Simulation summary

According to DFT-r2SCAN, AgGa2ZrO6 (space group C2/c) has a magnetic moment of 0.0 μB per atom. At the r²SCAN+U level, strontium copper technetium oxide (Sr7Cu4Tc6O21) (space group P-1) shows a largest atomic moment of 1.50 μB, a magnetisation of 0.00 T and a lead of parallel spins over the best other order of -318 meV per magnetic atom. At the r²SCAN+rVV10 level, Cu2PSe4F (space group C2221) shows a density of 4.69 g/cm³, an energy above competing phases of 24 meV/atom, a cohesive energy of 3.48 eV/atom and a states at Fermi level of 0.69 per eV per atom. According to DFT-r2SCAN, titanium molybdenum boride (TiMo3B8) (space group P21/m) has a magnetic moment of 0.0 μB per atom. At the DFT-r2SCAN level, GeSi2N4 (space group Cc) shows a formation energy of -0.9 eV per atom. According to DFT-r2SCAN, intermetallic MnAl2Sn (space group P-1) has a largest atomic moment of 3.17 μB and a lead of parallel spins over the best other order of -97 meV per magnetic atom. According to r²SCAN+U, francium bismuth copper fluoride (Fr2BiCu3F11) (space group Cm) (remark: the magnetic order is undecided) has a magnetic moment of 0.0 μB per atom. According to DFT-r2SCAN, Mn2AuS3 (space group Ibam) has a computed band gap of 0.1 eV.